| Compound | Symmetry | Case | Theory | Remark | Result |
|---|---|---|---|---|---|
| Ti<sub>5</sub>Pt<sub>3</sub>Ni<sub>2</sub>Ge<sub>5</sub> | No. 5 | neutral Ti vacancy (site 3 of 3), 30-atom cell, from the pure elements | HSE06 | doubtful: it includes the strain energy of another functional's geometry | formation energy 4.70 eV |
| TiTe5 | Cmcm | - | r²SCAN+D3(BJ) | - | computed bandgap energy 0.00 eV |
| (010) Sr<sub>4</sub>BiBr<sub>5</sub> surface | No. 12 | 9.2 Å film | r2SCAN | - | electron affinity χ 2.56 eV |
| MnPd2O6 | P-31m | sheet, 2 layers | LDA | - | total magnetic moment per atom 0.33 μB/atom |
| (100) Sr<sub>2</sub>ScO<sub>3</sub>F surface | No. 129 | 6.0 Å film | PBEsol | - | computed minimum vertical band gap 2.837 eV |
| Ag2HgGeS3Se | Cm | (010) surface, 4.0 Å film | HSE06 | - | computed bandgap energy 2.83 eV |
| YZr<sub>2</sub>Zn<sub>9</sub> | No. 12 | Ta substituting for Zr, 1 in 6 | HSE06 | - | substitution energy E<sub>sub</sub> 0.87 eV |
| TiNiAl5 | P4/mmm | - | HSE06 | - | computed bandgap energy 0.00 eV |
| Fe<sub>2</sub>Co<sub>2</sub>Al | No. 166 | - | EAM (force field) | - | volume 12.1 Å^3/atom |
| TiPdNiAu | - | (100) slab, about 8 Å thick | TM | - | workfunction 4.53 eV |
| Cu<sub>3</sub>FeSe<sub>4</sub> | No. 215 | - | HSE06 | - | highest spin moment of any atom 3.518 Bohr magnetons |
| (101) Hf<sub>5</sub>TiRh<sub>4</sub> surface | No. 123 | 9.6 Å film | MVS | - | mean density of states in a window of roughly ±0.2 eV centred on E<sub>F</sub> 0.799 states/eV per atom |
| Sc2NbZn | P4/mmm | - | r2SCAN | - | mean density of states in a window of roughly ±0.2 eV centred on E<sub>F</sub> 0.823 states/eV per atom; average Fermi velocity 3.113 10⁵ m/s |
| HfTa<sub>5</sub>Ag<sub>2</sub> | No. 115 | - | r2SCAN | - | formation energy from the elements 0.23 eV per atom |
| (100) Ag<sub>2</sub>CuInS<sub>4</sub> surface | No. 82 | 14.0 Å film | HSE06 | - | workfunction 5.72 eV |
| PbNbF6 | Fm-3m | Bi substituting for Nb, 1 in 4 | HSE06 | - | mean density of states in a window of roughly ±0.4 eV centred on E<sub>F</sub> 0.345 states/eV per atom |
| MgTi<sub>2</sub>C | No. 160 | P substituting for C, 1 in 7 | HSE06 | - | mean density of states in a window of roughly ±0.4 eV centred on E<sub>F</sub> 0.443 states/eV per atom |
| Al<sub>3</sub>GaSb<sub>2</sub>As<sub>2</sub> | No. 35 | - | LDA | - | incompressibility 64 GPa |
| Hf<sub>4</sub>RhAu | No. 123 | Ti substituting for Hf (13-fold site), 1 in 16 | HSE06 | - | substitution energy E<sub>sub</sub> 0.23 eV |
| Ni<sub>4</sub>CuSn | No. 12 | - | vdW-DF | - | mean density of states in a window of roughly ±0.2 eV centred on E<sub>F</sub> 0.834 states/eV per atom |
| USi (uranium monosilicide) | No. 62 | - | SevenNet-l3i5 (machine-learned potential) | - | volume 19.4 Å^3/atom |
| AuPS<sub>2</sub> | No. 6 | free-standing 2D crystal, 2 layers | MS-PBEl | doubtful | IP 4.62 eV |
| CdZnTe<sub>2</sub> | No. 122 | - | PBEsol | - | incompressibility 46 GPa |
| C11b Cr2Al | I4/mmm | V substituting for Al, 1 in 9 | MACE-MPA-0 (machine-learned potential) | - | substitution energy E<sub>sub</sub> 0.27 eV |